First-principles data

[DFT-r2SCAN] ZrNi2Pd [P4/mmm, No. 123]: states at the Fermi level per eV per atom of its element (Zr 4d) = 0.34, states at the Fermi level per eV per atom of its element (Ni 3d) = 0.28, states at the Fermi level per eV per atom of its element (Pd 4d) = 0.042
[r2SCAN+rVV10] Cs3Sc3TiS8 [R-3m, No. 166]: quadrupole coupling size (Sc) = 4.35 MHz, highest NQR line (Sc) = 0.846 MHz, field gradient Vzz (Ti) = 0.27 ×10²¹ V/m², field gradient's asymmetry (Ti) = 0.00, quadrupole coupling size (Ti) = 1.62 MHz, highest NQR line (Ti) = 0.347 MHz
[DFT-r2SCAN] Hf2TaNbGe2 [Immm, No. 71]: interband ε2 (0.5 eV) = 34, interband ε2 (0.75 eV) = 32, interband ε2 (1 eV) = 31, interband ε2 (1.25 eV) = 30, interband ε2 (1.5 eV) = 25, interband ε2 (2 eV) = 21
[DFT-r2SCAN] SrWN3 [C2/m, No. 12]: mean electron effective mass = 1.30 m_e
[DFT-r2SCAN] NiAuSe4 [P2/m]: log moment slope with log volume = 0.47, hydrostatic bulk modulus = 38.4 GPa
[DFT-r2SCAN] SrTm2S4 [Pnma, No. 62]: mean electron effective mass = 0.50 m_e
[DFT-r2SCAN] Er3Cu4Sn4 [Immm]: plasma frequency = 3.20 eV, rms Fermi velocity = 6.43 ×10⁵ m/s, resistivity times mean free path = 32.9 ×10⁻¹⁶ Ω m², lowest plasma frequency = 2.55 eV, highest plasma frequency = 3.89 eV, resistivity times mean free path along best axis = 23.8 ×10⁻¹⁶ Ω m²
[DFT-r2SCAN] YPd8 [I4/mmm, No. 139]: reflectance (450 nm) = 47 %, reflectance (550 nm) = 56 %, reflectance (633 nm) = 62 %, reflectance (650 nm) = 63 %
[r2SCAN+U] Fr2NiMnF6 [R3m, No. 160]: formation energy = -2.78 eV/atom
[DFT-r2SCAN] HfBe [Cmcm, No. 63]: bulk modulus = 122 GPa
[r2SCAN+rVV10] Rb3TlBi2Se6 [C2/m, No. 12]: nearest neighbours (Tl–Se) = 2.89 Å, nearest neighbours (Bi–Se) = 2.96 Å, nearest neighbours (Rb–Se) = 3.39 Å
[r2SCAN+rVV10] C12H8CdN10S2 [Aea2, No. 41]: electrons per atom (filled shells, Cd 4d) = 10, band centre from the valence band top (filled shells, Cd 4d) = -6.87 eV, electrons per atom (filled shells, C 2p) = 2.4, band centre from the valence band top (filled shells, C 2p) = -5.38 eV, electrons per atom (filled shells, N 2p) = 3.4, band centre from the valence band top (filled shells, N 2p) = -4.47 eV
[DFT-HSE06] SrLaN2 [C2/m]: calculated band gap = 0.00 eV
[DFT-r2SCAN] MnFe14Ga [Cmmm]: states at the Fermi level = 0.71 per eV per atom
[DFT-r2SCAN] ScZrAu2Zn2 [P-3m1, No. 164]: electrons per atom (filled shells, Zn 3d) = 9.9, band centre from the Fermi level (filled shells, Zn 3d) = -7.45 eV
[r2SCAN+U] MgZnV2O6 [Cm, No. 8]: electrons per atom (filled shells, Zn 3d) = 9.9, band centre from the valence band top (filled shells, Zn 3d) = -5.81 eV, electrons per atom (filled shells, V 3d) = 3.0, band centre from the valence band top (filled shells, V 3d) = -3.78 eV, electrons per atom (filled shells, O 2p) = 5.1, band centre from the valence band top (filled shells, O 2p) = -4.19 eV
[r2SCAN+rVV10] C14H15BrN2O [P21, No. 4]: nearest neighbours (H–O) = 1.00 Å, nearest neighbours (C–H) = 1.08 Å, nearest neighbours (C–N) = 1.15 Å, nearest neighbours (C–C) = 1.33 Å, nearest neighbours (C–Br) = 1.90 Å
[DFT-r2SCAN] Na2UHfN4 [P2/m, No. 10]: hole mass (at 5° from a) = 0.77 m_e, hole mass (along b) = 0.93 m_e, hole mass (at 5° from the normal to the ab plane) = 3.7 m_e
[DFT-r2SCAN] MgZn10In [Pmmm, No. 47]: nearest neighbours (Zn–Zn) = 2.53 Å, nearest neighbours (Mg–Zn) = 2.98 Å, nearest neighbours (Zn–In) = 3.01 Å
[r2SCAN+rVV10] CaPd2Bi3 [Pmc21]: calculated band gap = 0.00 eV
[DFT-r2SCAN] Hf2CSe MAX phase: nearest neighbours (Hf–C) = 2.30 Å, nearest neighbours (Hf–Se) = 2.77 Å
[r2SCAN+rVV10] K2Sc2Bi2Se [I4/mmm, No. 139]: reflectance (450 nm) = 38 %, reflectance (550 nm) = 39 %, reflectance (633 nm) = 35 %, reflectance (650 nm) = 34 %
[DFT-r2SCAN] Tl3Y2CrS6 [C2/m]: sizes of spin moments (with spin-orbit coupling, Cr) = 2.84 μB
[r2SCAN+rVV10 shifted to the HSE06 gap] BaZrCl6 [C2/c, No. 15]: onset of direct absorption at 1 per μm = 4.85 eV, calculated onset above band gap = 0.18 eV, onset of direct absorption at 10 per μm = 5.05 eV, direct absorption at 589 nm = 0.00 per μm, efficiency of an ideal solar cell 0.5 μm thick by direct absorption = 0.0 %
[DFT-r2SCAN] TlPu2O6 [P-31m, No. 162]: effective density of valence states at 300 K = 5.5e+20 per cm³, distance to the next valence band of its spin = 0.11 eV, distance to the valence top of the other spin = 1.54 eV
[DFT-r2SCAN] LiMgAl3H12 [P21/c, No. 14]: mean Bader basin volume (Li) = 3.7 Å³, mean Bader basin volume (Mg) = 5.9 Å³, mean Bader basin volume (Al) = 6.0 Å³, mean Bader basin volume (H) = 14.9 Å³
[DFT-r2SCAN] Nb3SiB [Cmcm]: absorption of a small sphere in water (400 to 700 nm) = 12 μm²/μm³, absorption of a small sphere in water (700 to 1350 nm) = 4.6 μm²/μm³
[DFT-r2SCAN] Ti3Ni4Al [P4/mmm, No. 123]: interband ε2 (3 eV) = 18, interband ε2 (5 eV) = 8.0
[DFT-r2SCAN] Ca2MnRh4Sb3 [P-4m2, No. 115], antimony-121 Mössbauer spectra: mean isomer shift against InSb = 2.14 mm/s
[DFT-r2SCAN] Mn2Pd3Sn [C2/m]: net magnetic moment = 0.00 μB/atom
[DFT-r2SCAN] Ba2Ir2In [Immm, No. 71]: field gradient Vzz (Ba) = -18.0 ×10²¹ V/m², field gradient's asymmetry (Ba) = 0.35, quadrupole coupling size (Ba) = 103 MHz, highest NQR line (Ba) = 52.5 MHz, field gradient Vzz (In) = 19.5 ×10²¹ V/m², field gradient's asymmetry (In) = 0.42
[DFT-r2SCAN] Ca3Al2Sn4 [C2/m, No. 12]: elastic constant (C44) = 17.3 GPa, elastic constant (C55) = 24.9 GPa, elastic constant (C66) = 28.6 GPa, elastic constant (C15) = 3.6 GPa, elastic constant (C25) = -8.1 GPa, elastic constant (C35) = -3.2 GPa